Relaxed structures from a DFT study of randomly placed Cu atoms on Mo sites in Mo (Im-3m); 3.0 per 100 lattice sites

They can include metastable forms, forms that only their symmetry keeps from distorting, and reference structures, such as a clean host or a free molecule. Many lattices were held, and may come from another functional. Learned potentials proposed many of the starting structures, and made any amorphous part.

A periodic cell (6 Cu and 194 Mo atoms), relaxed in PBEsol with the lattice free:
200
Lattice="-3.1203 -6.2364 -12.4627 3.1256 -12.4557 6.2217 -14.0251 -1.5481 4.664" pbc="T T T"
Mo -4.692 -7.797 -10.902
Mo -6.25 -9.352 -9.353
Mo -3.116 -9.351 -9.354
Mo -3.111 -6.236 -9.356
Mo -6.244 -6.237 -9.346
Mo -1.561 -14.02 -7.796
Mo -4.675 -10.91 -7.793
Mo -1.555 -10.904 -7.816
Mo -14.023 -7.769 -7.805
Mo -10.901 -7.772 -7.832
Mo -7.794 -7.789 -7.795
Mo -4.677 -7.793 -7.796
Mo -1.56 -7.789 -7.792
Mo -4.681 -4.675 -7.788
Mo -7.79 -10.904 -7.737
Mo -12.462 -9.319 -6.302
Mo -6.227 -9.338 -6.251
Mo -6.243 -15.588 -6.234
Mo -3.125 -15.582 -6.239
Mo -9.354 -12.476 -6.247
Mo -6.222 -12.483 -6.242
Mo -3.11 -12.464 -6.234
Mo -12.467 -12.444 -6.244
Mo -3.118 -9.353 -6.236
Mo -15.577 -9.343 -6.245
Mo -9.366 -9.329 -6.246
Mo -12.466 -6.177 -6.236
Mo -9.353 -6.227 -6.235
Mo -6.244 -6.233 -6.23
Mo -3.121 -6.235 -6.232
Mo -7.789 -17.17 -4.698
Mo -4.677 -17.138 -4.679
Mo -1.551 -17.138 -4.685
Mo -14.024 -14.005 -4.689
Mo -10.908 -14.014 -4.693
Mo -7.792 -13.989 -4.681
Mo -4.676 -14.02 -4.684
Mo -1.543 -14.019 -4.677
Mo -14.008 -10.893 -4.693
Mo -10.854 -10.901 -4.688
Cu -7.791 -10.902 -4.687
Mo -4.727 -10.901 -4.666
Mo -1.57 -10.903 -4.684
Mo -14.018 -7.787 -4.696
Mo -10.911 -7.786 -4.7
Mo -7.792 -7.833 -4.678
Mo -4.671 -7.784 -4.68
Mo -1.559 -7.792 -4.676
Mo -7.792 -4.665 -4.678
Mo -4.677 -4.668 -4.671
Mo -1.556 -4.672 -4.681
Mo -12.465 -9.346 -3.152
Mo -9.364 -18.708 -3.123
Mo -6.231 -18.692 -3.118
Mo -12.463 -15.571 -3.135
Mo -9.348 -15.584 -3.078
Mo -6.239 -15.575 -3.125
Mo -3.123 -15.571 -3.122
Mo 0.002 -15.571 -3.126
Mo -12.466 -12.454 -3.135
Mo -9.353 -12.469 -3.117
Mo -6.218 -12.466 -3.113
Mo -3.119 -12.457 -3.121
Mo -0.001 -12.459 -3.125
Mo -9.356 -9.328 -3.114
Mo -6.217 -9.342 -3.114
Mo -3.112 -9.347 -3.122
Mo -15.587 -6.225 -3.131
Mo -12.466 -6.23 -3.108
Mo -9.351 -6.226 -3.125
Mo -6.239 -6.228 -3.114
Mo -3.119 -6.235 -3.115
Mo -6.241 -3.118 -3.112
Mo -3.121 -3.117 -3.111
Mo -14.023 -17.127 -1.578
Mo -10.915 -17.134 -1.58
Mo -7.782 -17.137 -1.584
Mo -4.67 -17.126 -1.565
Mo -14.017 -14.01 -1.573
Mo -10.913 -14.006 -1.583
Mo -7.781 -14.009 -1.579
Mo -4.671 -14.022 -1.562
Mo -1.556 -14.018 -1.567
Mo -14.018 -10.898 -1.574
Mo -10.901 -10.892 -1.571
Mo -7.788 -10.902 -1.623
Mo -1.552 -10.905 -1.565
Mo -14.019 -7.781 -1.578
Mo -10.906 -7.775 -1.573
Mo -7.795 -7.782 -1.56
Mo -4.671 -7.784 -1.564
Mo -1.557 -7.787 -1.563
Mo -14.019 -4.666 -1.564
Mo -10.913 -4.667 -1.574
Mo -7.802 -4.671 -1.566
Mo -4.661 -4.673 -1.558
Mo -1.504 -4.673 -1.561
Mo -1.546 -1.559 -1.556
Mo -4.673 -10.903 -1.51
Mo -12.461 -18.685 -0.017
Mo -12.412 -15.571 -0.013
Cu -9.348 -15.565 -0.013
Mo -6.281 -15.571 -0.011
Mo -3.124 -15.573 -0.002
Mo 0.011 -15.57 -0.007
Mo -9.345 -12.504 -0.011
Mo -6.243 -12.464 -0.018
Mo -3.106 -12.468 -0.018
Mo 0.009 -12.455 -0.01
Mo -12.462 -12.449 -0.016
Mo -9.345 -9.362 -0.014
Mo -12.46 -9.339 -0.021
Mo -6.246 -9.33 -0.019
Mo -3.104 -9.329 -0.02
Mo 0.004 -9.341 -0.008
Mo -12.466 -6.225 0.043
Mo -9.345 -6.233 -0.012
Mo -6.23 -6.226 -0.006
Mo -3.118 -6.222 0.002
Mo -0.006 -6.237 0.005
Mo -9.361 -3.12 0.018
Mo -6.237 -3.124 0.001
Mo -3.121 -3.115 0.004
Mo -0.004 -3.097 0.002
Mo -1.551 -14.015 1.55
Mo -14.017 -10.897 1.542
Mo -10.885 -10.891 1.54
Mo -7.739 -10.891 1.533
Cu -4.67 -10.897 1.548
Mo 1.551 -10.902 1.547
Mo -14.032 -7.786 1.536
Mo -10.885 -7.79 1.53
Mo -10.896 -4.65 1.507
Mo -14.03 -4.65 1.535
Mo -7.774 -4.646 1.535
Mo -10.91 -17.139 1.551
Mo -7.772 -17.14 1.551
Mo -10.915 -13.996 1.552
Mo -7.774 -14 1.555
Mo -4.669 -13.957 1.56
Mo 1.562 -14.01 1.551
Mo -1.607 -10.898 1.554
Mo -7.787 -7.767 1.554
Mo -4.672 -7.836 1.55
Mo -1.557 -7.784 1.555
Mo -4.669 -4.688 1.574
Mo -1.556 -4.672 1.553
Cu -7.825 -1.582 1.589
Mo -4.725 -1.562 1.555
Mo -9.339 -15.565 3.048
Mo -12.463 -15.559 3.105
Mo -6.224 -15.564 3.114
Mo -6.234 -12.46 3.121
Mo -3.11 -12.472 3.125
Mo 0.006 -12.462 3.109
Mo -12.461 -12.427 3.1
Mo -9.341 -12.445 3.103
Mo -12.466 -9.282 3.099
Mo -9.351 -9.316 3.096
Mo -6.242 -9.33 3.125
Mo -3.106 -9.335 3.125
Mo 0.012 -9.345 3.104
Cu -12.454 -6.214 3.101
Mo -9.396 -6.164 3.103
Mo -6.251 -6.224 3.104
Mo -3.125 -6.224 3.11
Mo -0.001 -6.227 3.112
Mo -12.411 -3.158 3.103
Cu -9.325 -3.085 3.079
Mo -6.261 -3.123 3.125
Mo -4.673 -10.896 4.616
Mo -10.894 -14.008 4.658
Mo -7.784 -14.015 4.659
Mo -4.671 -14.012 4.714
Mo -1.551 -14.017 4.668
Mo -10.903 -10.894 4.65
Mo -7.791 -10.886 4.656
Mo -1.553 -10.897 4.671
Mo 1.563 -10.902 4.662
Mo -10.882 -7.782 4.667
Mo -7.789 -7.776 4.66
Mo -4.675 -7.778 4.665
Mo -1.553 -7.786 4.664
Mo -7.774 -4.668 4.66
Mo -10.892 -4.65 4.681
Mo -14.017 -1.549 4.657
Mo -9.345 -15.562 6.198
Mo -6.238 -12.451 6.218
Mo -3.113 -12.454 6.225
Mo 0.006 -12.463 6.222
Mo -9.345 -12.443 6.212
Mo -12.461 -9.333 6.216
Mo -9.336 -9.334 6.217
Mo -6.228 -9.341 6.242
Mo -12.466 -6.218 6.158
Mo -10.888 -14.008 7.769
Mo -7.76 -13.989 7.757
Mo -10.892 -10.889 7.77
Mo -7.774 -10.888 7.782
Mo -9.346 -12.468 9.322

A periodic cell (6 Cu and 194 Mo atoms), relaxed in PBEsol with the lattice free:
200
Lattice="0.0025 -6.227 -12.4656 -12.4664 -6.2296 3.1202 -6.2313 12.4584 -6.2338" pbc="T T T"
Mo -6.228 6.229 -18.646
Mo -7.797 4.658 -17.151
Mo -6.234 0.034 -15.585
Mo -12.464 3.113 -15.581
Mo -9.341 3.107 -15.578
Mo -6.222 3.164 -15.58
Cu -6.229 6.226 -15.574
Mo -17.124 -1.569 -14.025
Mo -14.011 -1.558 -14.024
Mo -10.88 -1.557 -14.025
Mo -7.736 -1.555 -14.026
Cu -4.678 -1.544 -14.033
Mo -4.671 1.512 -14.023
Mo -17.129 1.572 -14.031
Mo -14.02 1.561 -14.021
Mo -10.897 1.552 -14.023
Mo -7.785 1.554 -14.003
Mo -4.661 4.649 -14.007
Mo -10.911 4.672 -14.022
Mo -7.801 4.656 -14.014
Mo -15.566 -6.212 -12.465
Mo -3.116 -6.231 -12.461
Mo -15.577 -3.114 -12.459
Mo -12.467 -3.117 -12.465
Mo -6.242 -3.119 -12.451
Mo -3.104 -3.121 -12.459
Mo -15.63 -0.004 -12.467
Mo -12.479 0 -12.468
Mo -9.344 0.004 -12.459
Mo -6.237 0.014 -12.453
Mo -15.578 3.114 -12.465
Mo -12.46 3.114 -12.463
Mo -9.344 3.11 -12.452
Mo -6.231 3.11 -12.461
Mo -9.344 6.229 -12.465
Mo -6.225 6.226 -12.513
Mo -6.228 9.342 -12.464
Mo -9.348 -3.11 -12.436
Mo -3.109 0.015 -12.448
Mo -4.674 -1.552 -10.954
Mo -14.073 -7.782 -10.899
Mo -10.923 -7.787 -10.906
Mo -7.79 -7.784 -10.908
Mo -4.672 -7.782 -10.903
Mo -14.023 -4.669 -10.92
Mo -10.914 -4.679 -10.922
Mo -7.781 -4.677 -10.917
Mo -4.675 -4.662 -10.906
Mo -1.569 -4.661 -10.914
Mo -14.022 -1.562 -10.91
Mo -10.918 -1.552 -10.922
Mo -1.558 -1.555 -10.908
Mo -7.785 -1.541 -10.916
Mo -17.125 1.569 -10.895
Mo -14.016 1.551 -10.888
Mo -10.903 1.563 -10.906
Mo -7.796 1.562 -10.853
Mo -4.683 1.565 -10.903
Mo -14.022 4.672 -10.908
Mo -10.903 4.673 -10.905
Mo -7.788 4.668 -10.908
Mo -4.674 4.672 -10.906
Mo -7.785 7.781 -10.901
Mo -12.467 -6.224 -9.351
Mo -9.349 -6.177 -9.35
Mo -6.215 -6.224 -9.354
Mo -15.57 0.002 -9.351
Mo -12.46 0 -9.352
Mo -6.227 6.23 -9.365
Mo -12.46 -9.34 -9.344
Mo -9.343 -9.328 -9.347
Mo -3.062 -6.226 -9.35
Mo -15.567 -3.113 -9.342
Mo -12.418 -3.108 -9.345
Cu -9.339 -3.114 -9.343
Mo -6.292 -3.106 -9.347
Mo -3.137 -3.107 -9.348
Mo -9.363 -0.051 -9.349
Mo -6.233 0.002 -9.346
Mo -3.124 0.006 -9.342
Mo -15.581 3.116 -9.348
Mo -12.472 3.11 -9.346
Mo -9.369 3.117 -9.322
Mo -6.231 3.13 -9.346
Mo -3.119 3.113 -9.35
Mo -12.462 6.23 -9.349
Mo -9.337 6.23 -9.346
Mo -6.226 9.342 -9.346
Mo -10.909 -7.779 -7.79
Mo -7.797 -7.78 -7.792
Mo -14.025 -4.669 -7.784
Mo -10.919 -4.677 -7.781
Mo -7.78 -4.665 -7.782
Mo -4.675 -4.67 -7.796
Mo -1.57 -4.658 -7.777
Mo -14.026 -1.558 -7.792
Mo -4.68 -1.554 -7.807
Mo -1.562 -1.551 -7.793
Mo -10.919 -1.546 -7.78
Mo -7.785 -1.488 -7.78
Mo -10.882 1.545 -7.805
Mo -17.134 1.555 -7.789
Cu -7.827 1.582 -7.767
Mo -4.731 1.559 -7.788
Mo -17.14 4.674 -7.793
Mo -14.018 4.669 -7.789
Mo -10.895 4.667 -7.807
Mo -7.773 4.651 -7.8
Mo -4.669 4.672 -7.767
Mo -10.9 7.775 -7.794
Mo -7.769 7.777 -7.786
Mo -14.008 1.553 -7.739
Mo -9.347 -3.103 -6.288
Cu -9.319 3.078 -6.261
Mo -12.469 -9.389 -6.229
Mo -12.478 -6.24 -6.236
Mo -9.355 -6.226 -6.231
Mo -6.232 -6.225 -6.231
Mo -12.464 -3.112 -6.228
Mo -6.23 -3.107 -6.235
Mo -3.118 -3.106 -6.235
Mo -15.595 -0.011 -6.242
Mo -12.456 -0.009 -6.244
Mo -9.365 0.021 -6.217
Mo -6.235 0.011 -6.213
Mo -3.127 0.007 -6.228
Mo -15.573 3.124 -6.244
Mo -12.389 3.121 -6.244
Mo -6.264 3.128 -6.215
Mo -3.134 3.12 -6.235
Mo -15.578 6.227 -6.229
Mo -12.46 6.223 -6.232
Mo -9.342 6.176 -6.228
Mo -6.23 6.228 -6.234
Mo -9.345 9.325 -6.237
Mo -6.227 9.337 -6.23
Mo -10.908 -7.777 -4.674
Mo -14.042 -4.654 -4.67
Mo -10.913 -4.664 -4.674
Mo -7.793 -4.667 -4.676
Mo -4.671 -4.671 -4.678
Mo -10.912 -1.558 -4.674
Mo -7.8 -1.556 -4.678
Mo -4.678 -1.555 -4.675
Mo -1.559 -1.557 -4.675
Mo -14.018 -1.502 -4.678
Mo -10.952 1.538 -4.678
Mo -7.794 1.542 -4.702
Mo -17.088 1.557 -4.669
Cu -14.023 1.565 -4.677
Mo -4.674 1.571 -4.674
Mo -1.557 1.556 -4.677
Mo -14.016 4.615 -4.674
Mo -17.133 4.67 -4.672
Mo -10.903 4.669 -4.672
Mo -7.778 4.661 -4.673
Mo -14.02 7.766 -4.673
Mo -10.896 7.781 -4.676
Mo -7.787 7.778 -4.673
Mo -4.673 7.784 -4.676
Mo -4.68 4.678 -4.617
Mo -9.344 3.112 -3.152
Mo -12.47 -6.228 -3.12
Mo -9.344 -6.23 -3.112
Mo -12.478 -3.112 -3.11
Mo -9.355 -3.109 -3.135
Mo -6.234 -3.115 -3.12
Mo -3.112 -3.114 -3.115
Mo -15.59 -0.01 -3.105
Mo -12.459 -0.014 -3.102
Mo -9.339 0.006 -3.114
Mo -6.23 -0.002 -3.113
Mo -3.118 0.003 -3.113
Mo -15.588 3.122 -3.103
Mo -12.443 3.12 -3.109
Mo -6.243 3.104 -3.116
Mo -3.109 3.108 -3.132
Mo -15.577 6.228 -3.115
Mo -12.46 6.226 -3.115
Mo -9.344 6.219 -3.113
Mo -10.912 -4.67 -1.555
Mo -7.791 -4.669 -1.553
Mo -14.031 -1.556 -1.555
Mo -10.906 -1.555 -1.557
Mo -4.666 -1.55 -1.554
Mo -1.551 -1.558 -1.557
Mo -7.791 -1.549 -1.56
Mo -14.019 1.566 -1.604
Mo -10.905 1.56 -1.564
Mo -7.796 1.564 -1.574
Mo -4.68 1.608 -1.554
Mo -1.561 1.559 -1.556
Mo -12.467 -6.227 0.021
Mo -12.469 -3.11 0.005
Mo -9.345 -3.115 0.005
Mo -6.226 -3.116 0
Mo -12.465 -0.002 -0.001
Mo -9.348 0.005 -0.002
Mo -6.23 -0.002 -0.004
Mo -10.907 -4.673 1.562

A periodic cell (6 Cu and 194 Mo atoms), relaxed in PBEsol with the lattice free:
200
Lattice="0.0013 12.4544 6.2288 0.0001 6.2275 -12.4579 -15.5871 -0.0012 -0.0006" pbc="T T T"
Mo -14.034 7.784 -10.91
Mo -10.91 7.776 -10.905
Mo -7.787 7.776 -10.906
Mo -4.671 7.787 -10.902
Mo -1.563 7.801 -10.9
Mo -3.117 9.324 -9.359
Mo -12.467 6.227 -9.342
Mo -9.35 6.219 -9.344
Mo -6.229 6.21 -9.348
Mo -3.119 6.167 -9.343
Mo -0.002 6.229 -9.345
Mo -12.473 9.342 -9.343
Mo -9.348 9.34 -9.341
Mo -6.23 9.338 -9.343
Mo -0.003 9.342 -9.344
Mo -15.575 12.449 -9.333
Mo -3.131 12.447 -9.33
Mo -6.237 12.46 -9.33
Mo -14.032 4.661 -7.781
Mo -10.921 4.67 -7.798
Mo -7.778 4.665 -7.793
Mo -4.686 4.672 -7.775
Mo -1.551 4.674 -7.776
Mo -14.028 7.779 -7.79
Mo -10.91 7.776 -7.788
Mo -7.792 7.778 -7.788
Mo -4.677 7.781 -7.784
Mo -1.562 7.782 -7.785
Mo -14.027 10.897 -7.788
Mo -10.908 10.896 -7.779
Mo -7.791 10.899 -7.788
Mo -4.675 10.895 -7.784
Mo -1.564 10.902 -7.781
Mo -14.031 14.012 -7.779
Mo -10.907 14.012 -7.78
Mo -7.786 14.012 -7.782
Mo -4.675 14.011 -7.791
Mo -1.56 14.014 -7.837
Mo -3.126 3.119 -6.226
Mo -12.473 6.22 -6.225
Mo -9.346 6.171 -6.23
Mo -6.236 6.223 -6.23
Mo -3.119 6.225 -6.228
Mo 0.001 6.228 -6.231
Mo -12.464 9.339 -6.225
Mo -9.353 9.323 -6.227
Mo -6.233 9.332 -6.223
Mo -3.115 9.34 -6.234
Mo -0.004 9.341 -6.227
Mo -12.47 12.457 -6.232
Mo -9.349 12.454 -6.228
Mo -6.236 12.453 -6.179
Mo -3.12 12.461 -6.225
Mo -0.004 12.455 -6.224
Mo -12.467 15.567 -6.23
Mo -9.351 15.57 -6.215
Mo -6.229 15.567 -6.235
Mo -3.114 15.572 -6.181
Mo 0 15.571 -6.234
Mo -14.031 4.663 -4.672
Mo -10.923 4.663 -4.664
Mo -7.782 4.67 -4.669
Mo -4.687 4.675 -4.681
Mo -1.547 4.681 -4.679
Mo -14.028 7.777 -4.666
Mo -10.907 7.785 -4.674
Mo -7.79 7.779 -4.669
Mo -4.675 7.778 -4.671
Mo -1.565 7.789 -4.654
Mo -14.033 10.898 -4.67
Mo -7.799 10.887 -4.678
Mo -4.666 10.887 -4.68
Mo -1.563 10.901 -4.669
Mo -14.022 14.008 -4.666
Mo -10.909 14.01 -4.665
Mo -7.805 14.024 -4.678
Mo -4.673 14.007 -4.703
Mo -1.548 13.997 -4.696
Mo -14.022 17.118 -4.669
Mo -10.903 17.117 -4.687
Mo -7.792 17.117 -4.668
Mo -4.686 17.132 -4.682
Mo -1.548 17.137 -4.685
Mo -10.908 10.901 -4.65
Mo -9.334 3.113 -3.173
Mo -12.484 3.113 -3.119
Mo -6.184 3.111 -3.122
Cu -3.115 3.111 -3.119
Mo -0.055 3.111 -3.115
Mo -12.473 6.23 -3.107
Mo -9.351 6.229 -3.112
Mo -6.229 6.241 -3.115
Mo -3.121 6.173 -3.115
Mo -0.005 6.225 -3.121
Mo -12.47 9.341 -3.109
Mo -9.349 9.341 -3.114
Mo -3.119 9.342 -3.113
Mo -0.002 9.341 -3.111
Mo -6.235 9.39 -3.105
Mo -12.453 12.451 -3.12
Mo -9.294 12.452 -3.116
Cu -6.239 12.474 -3.106
Mo -3.168 12.51 -3.109
Mo -0.014 12.452 -3.103
Mo -6.175 15.513 -3.119
Mo -12.481 15.565 -3.115
Mo -9.332 15.563 -3.061
Cu -3.122 15.561 -3.117
Mo -0.059 15.566 -3.116
Mo -4.687 1.545 -1.554
Mo -14.029 1.562 -1.565
Mo -10.908 1.559 -1.563
Mo -7.793 1.562 -1.564
Mo -14.025 4.667 -1.564
Mo -10.912 4.67 -1.556
Mo -7.795 4.669 -1.564
Mo -4.691 4.678 -1.555
Mo -14.033 7.781 -1.554
Mo -10.907 7.785 -1.557
Mo -7.788 7.778 -1.56
Mo -4.671 7.789 -1.558
Mo -14.027 10.905 -1.558
Mo -4.664 10.895 -1.552
Mo -1.563 10.902 -1.557
Mo -14.031 14.011 -1.558
Mo -10.919 13.996 -1.567
Mo -7.787 14.015 -1.557
Mo -1.549 1.546 -1.549
Mo -1.551 4.684 -1.546
Mo -1.562 7.792 -1.506
Mo -10.91 10.896 -1.497
Mo -7.804 10.884 -1.549
Mo -4.679 14.012 -1.523
Mo -1.549 14 -1.545
Mo -3.119 3.112 -0.051
Mo -6.234 12.446 -0.054
Mo -12.469 0.001 0
Mo -12.47 3.116 -0.003
Mo -9.35 3.111 -0.021
Mo -6.23 3.116 0
Mo -0.005 3.112 0.004
Mo -15.574 6.225 -0.004
Mo -12.468 6.229 0.001
Mo -9.349 6.228 0.002
Mo -6.236 6.236 0.003
Mo -3.127 6.219 -0.009
Mo -12.478 9.333 -0.007
Mo -9.341 9.339 -0.008
Mo -6.231 9.346 0.002
Mo -15.579 9.353 -0.008
Mo -3.13 9.353 -0.005
Mo -12.488 12.462 -0.01
Mo -9.336 12.52 -0.011
Mo -3.121 12.46 0
Mo -0.002 12.451 0.004
Mo -15.576 15.564 0
Mo -12.418 15.563 -0.004
Cu -9.353 15.556 0.001
Mo -6.278 15.561 -0.001
Cu -10.899 10.904 1.545
Mo -14.031 14.013 1.549
Mo -4.681 14.008 1.545
Mo -1.552 13.986 1.543
Mo -14.031 4.671 1.551
Mo -10.911 4.685 1.558
Mo -7.79 4.669 1.551
Mo -4.674 4.671 1.556
Mo -1.559 4.721 1.559
Mo -14.081 7.788 1.562
Mo -10.924 7.84 1.559
Mo -7.778 7.788 1.558
Mo -4.622 7.789 1.554
Cu -1.562 7.786 1.56
Mo -1.551 10.849 1.551
Mo -13.979 10.903 1.559
Mo -7.845 10.904 1.556
Mo -4.691 10.906 1.553
Mo -10.923 13.951 1.568
Mo -7.774 14.006 1.558
Mo -12.462 6.23 3.111
Mo -9.35 6.228 3.115
Mo -12.481 9.332 3.118
Mo -9.334 9.332 3.122
Mo -6.232 9.345 3.111
Mo -15.579 9.354 3.12
Mo -3.127 9.371 3.141
Mo -6.229 12.447 3.096
Mo -12.481 12.457 3.123
Mo -9.341 12.466 3.121
Mo -3.118 12.512 3.109
Mo -0.005 12.454 3.111
Mo -10.91 10.901 4.615
Mo -14.031 10.899 4.674
Mo -7.787 10.899 4.673
Mo -4.673 10.894 4.671
Mo -1.562 10.897 4.664
Mo -15.583 12.451 6.224
Mo -9.348 12.451 6.226
Mo -6.24 12.454 6.222
Mo -3.114 12.452 6.224
